formula & space group & system & method & remark & result \\
\hline
LiLaS2 & R3m & - & rSCAN & doubtful & electron effective mass 1.12 electron masses \\
InGa2AlP4 & I-4 & - & r²SCAN & - & calculated band gap 1.9 eV \\
stannite Cu2HgSnSe4 & I-42m & - & r²SCAN & - & lowest optical phonon at the zone centre (negative if imaginary) 35.97 cm⁻¹ \\
WIrO4 & Cmmm & - & AM05 & - & density of states within about 0.2 eV of the Fermi level 0.282 states/eV per atom \\
WRb$_3$O$_3$F$_3$ & R3 & - & r²SCAN & without LO-TO splitting & highest zone-center phonon 919 cm⁻¹ \\
Al$_2$NiMo & Fm$\bar{3}$m & +3% equibiaxial strain in (001), other strain components zero & GGA-PBEsol & - & lowest optical phonon at the zone centre (negative if imaginary) 152.1 cm⁻¹; resistivity from phonons at 300 K (in the basal plane) 46.67 μΩ cm; resistivity from phonons at 300 K (along c) 54.19 μΩ cm; electron-phonon coupling constant λ 1.238; electrons' mean free path at 300 K 1.719 nm \\
SnPdPt$_2$ & P4/mmm & - & HSE & - & volume 16 Å³ per atom \\
Ir$_2$RuW & Ama2 & - & GGA-PBEsol & - & phonon-limited resistivity at 300 K 12 μΩ cm \\